Simulation summary

Compound & Space group & Case & Functional & Remark & Result \\
\hline
a-SiO2 (4.1 OH/nm²) & - & band of the bend of OH bonded to Si (the lower in wavenumber of 2 such; one mode per cell) at the reacting site after the step O-SiHCl2* + H2O → O-SiHCl(OH)* + HCl (earlier: SiHCl3 binds at O-H and loses Cl as HCl), 1.5 nm² cell & rev-vdW-DF2 & such values missed their lab check in r2SCAN+rVV10; one small patch, and a learned potential made the glass; the product may have lower forms & harmonic wavenumber 1095 cm-1 \\
4H-SiC & P63mc & C on Si's site next to P on Si's site, 4H polytype, charge +1, C1 symmetry, local vibrational mode: the 3rd highest of 7, mostly of atoms other than the defect's C and P, in a phonon gap & r2SCAN & its lab check passed, but had no case like this & harmonic wavenumber 709 cm-1 \\
Si(100)-(2×1), with one H on each dimer atom & - & band of the Si-H stretch of SiH bonded to Ru and three Si (one mode per cell) at the reacting site after the step Si-H* + RuCp2 → Si-Ru(C5H5)* + CpH, 1.2 nm² cell & rev-vdW-DF2 & the product may have lower forms & harmonic wavenumber 1950 cm-1 \\
otherwise H-covered Ge(001)-2×1, with its top layer of Si & - & band of the Si-H stretch of SiH2 bonded to two Ge (the lower in wavenumber of 2 such; one mode per cell) at the reacting site before the step Cl* + H* → HCl(g) (with both atoms from the first of two neighbouring top atoms that aren't dimerised (SiH-Cl and SiH-H); each site atom also has an outer H), 2.6 nm² cell & rev-vdW-DF2 & - & harmonic wavenumber 2084 cm-1 \\
clean AlN(10-10) & - & band of the wag of NH2 bonded to Al and N (one mode per cell) at the reacting site after the step N2H4(g) → N2H3* + H* (at two bonded surface atoms (bare Al and bare N)), 1.2 nm² cell & r2SCAN+rVV10 & the product may have lower forms & harmonic wavenumber 1196 cm-1; harmonic wavenumber with D in place of H 873 cm-1 \\
β-Si3N4(0001) surface terminated with 6.0 NH2 and 6.0 NH per nm² & - & band of the scissor of NH2 bonded to Si (3 modes per cell) at the reacting site after the step N-H* + Hf(NMe2)4 → N-Hf(NMe2)3* + HNMe2, 1.5 nm² cell & r2SCAN+rVV10 & such values missed their lab check in r2SCAN+rVV10; the product may have lower forms & harmonic wavenumber (intensity-weighted mean) 1546 cm-1; harmonic wavenumber with D in place of H 1151 cm-1 \\
(-111) facet of monoclinic HfO2 hydroxylated to 2.3 terminal and 2.3 bridging OH sites per nm² & - & band of the umbrella of CH3 bonded to O (3 modes per cell) at the reacting site after the step O-H* + Hf(OMe)4 → O-Hf(OMe)3* + MeOH, 1.3 nm² cell & r2SCAN+rVV10 & such values missed their lab check in r2SCAN+rVV10; the product may have lower forms & harmonic wavenumber (intensity-weighted mean) 1458 cm-1; harmonic wavenumber with D in place of H 1099 cm-1 \\
clean Si0.75Ge0.25(001)-2×1 & - & band of the scissor of SiH2 bonded to Si (mixed with the scissor of SiH2 bonded to two Si; one mode per cell) at the reacting site after the step Si2H6(g) → Si2H5* + H* (at the two atoms of one dimer (bare Si and bare Si)), 2.4 nm² cell & r2SCAN+rVV10 & the product may have lower forms & harmonic wavenumber 896 cm-1; harmonic wavenumber with D in place of H 648 cm-1 \\
hydroxylated α-Al2O3(0001), with 15.3 bridging OH per nm² & - & band of the bend of OH bonded to two Al and Hf (the 3rd highest in wavenumber of 3 such; one mode per cell) at the reacting site after the step O-H* + O-HfCl3* → (O)2HfCl2* + HCl (earlier: HfCl4 binds at O-H and loses Cl as HCl), 1.4 nm² cell & rev-vdW-DF2 & such values missed their lab check in r2SCAN+rVV10; the product may have lower forms & harmonic wavenumber 740 cm-1 \\
bare (111)-oriented Cu & - & band of the bend of CH bonded to two C (mixed with the bend of CH bonded to two C and Cu; the 7th highest in wavenumber of 8 such; one mode per cell) at the reacting site after the step aniline → NHPh* + H* (aniline dissociates at a bond to H), 0.9 nm² cell & PBEsol & such values missed their lab check in r2SCAN+rVV10; the product may have lower forms & harmonic wavenumber 782 cm-1 \\